Computed values

Compound; System; Method; Remark; Thermodynamically stable charge state for E_F at the Al0.25Ga0.75N valence band maximum [e]; Thermodynamically stable charge state at E_F = E_CBM in Al0.25Ga0.75N [e]
(Al2Ga)≡N• dangling bond near the Si3N4/polar Al0.25Ga0.75N interfaces; at a depth of 1.0 Å in Al0.25Ga0.75N, measured from interface 2 between its N face (000-1) and Si3N4; HISS; "one site in one model; shallow levels aren't counted"; 0.00; -1
nitrogen vacancy near the Al2O3/Al0.25Ga0.75N(0001) interface; 1.5 Å inside Al0.25Ga0.75N from interface 1, where its Ga face (0001) meets Al2O3, site with bonds to 1 Al and 3 Ga; r2SCAN meta-GGA; "one site in one model; shallow levels aren't counted; the defect moves or rebonds away from this site"; 3; 1